* Pb$_{4}$FeRuTa$_{2}$O$_{12}$ (I4/mmm): BLYP (remark: doubtful: it includes the strain energy of another functional's geometry) alloy formation enthalpy from the P4/mmm parent compounds Pb$_{2}$FeTaO$_{6}$ and Pb$_{2}$RuTaO$_{6}$ -27.76 meV/atom
* Hg$_{4}$SSe$_{2}$Te (Amm2): LDA unit cell dimension a 4.323 Å, b 8.666 Å, length of lattice vector c 12.22 Å
* In2AlNAs2 (Imm2), neutral N vacancy, 30-atom cell: r²SCAN D(E) averaged from about 0.4 eV below to about 0.4 eV above E$_{F}$ 0.128 states/eV per atom
* WMoO$_{4}$ (P$\bar{6}$m2), $\mathrm{Hf_{W}}$, sublattice concentration 1/4: PBE+D3(BJ) (remark: doubtful) total magnetic moment per cell 0.113 μ_B, highest spin moment of any atom 0.016 μ_B
* PdAu (R$\bar{3}$m), (11$\bar{2}$0) slab, film thickness 8.5 Å: GGA-PBEsol theoretical E$_{gap}$ 0.0 eV
* Al$_{2}$SbAs (P4mm), two-dimensional crystal, 1L: LDA (remark: doubtful: the gap is so narrow that the bands may be crossed or inverted) theoretical minimum direct band gap 0.107 eV
* Ga3V3N8 (P-6), O substituting for N (next to 3 V), 1 in 16: GGA-PBEsol substitution energy -2.3 eV
* Pb2AlNbO6 (P4/mmm): GGA-PBEsol unit cell dimension a 3.942 Å, length of lattice vector c 7.800 Å